Computed values

PBEsol ΔSCF on r2SCAN+rVV10 geometries predicts that an F atom (bonded to Hf; accepting an H bond from O; one of 3 alike) of intact adsorbed HfF4 on 4H-SiC(0001):OH (all top Si atoms singly terminated) (coverage 1.02 per nm²) (remark: its lab check passed, but had no case like this; an idealized termination) has a BE(F 1s) relative to E_vac of the surface prior to adsorption (single-line experimental calibration) of 689.23 eV.

HSE06 predicts that wurtzite AlN with Sc on 12.5% of the cation sites (stress-free, one quasi-random Al42Sc6N48 cell, single domain) has a d33 piezoelectric coefficient of 8.8 pm/V, a d31 piezoelectric coefficient of -3.4 pm/V, a d15 piezoelectric coefficient of -2.6 pm/V and a thin-film piezoelectric coefficient d33,f along c, substrate-clamped of 6.09 pm/V.

r2SCAN+rVV10 predicts that tetragonal-phase (P4mm) PbTiO3(001) with SrO-terminated SrRuO3(001) top and bottom contacts shorted together (17 cation planes thick, ending in TiO2, at -1% biaxial strain, cubic perovskite SrRuO3 strained to fit the film, abrupt single-domain model, planes counted from the interface that the polarization points away from) (remark: not checked against measurements) has a mean cation Bader charge q_Bader in cation plane 7 of 2.31 e, a mean cation Bader charge q_Bader in cation plane 8 of 1.44 e, a mean cation Bader charge q_Bader in cation plane 9 of 2.31 e, a mean cation Bader charge q_Bader in cation plane 10 of 1.44 e, a mean cation Bader charge q_Bader in cation plane 11 of 2.31 e and a mean cation Bader charge q_Bader in cation plane 12 of 1.44 e.

r2SCAN+rVV10 with HSE06 band edges gives tellurium incorporated on the antimony sublattice in AlSb (space group F-43m, no. 216) (with the pure elements as reservoirs) (remark: not checked against measurements) a formation energy for EF in the middle of the band gap of -0.02 eV and a defect charge state q (EF at midgap) of 1 e.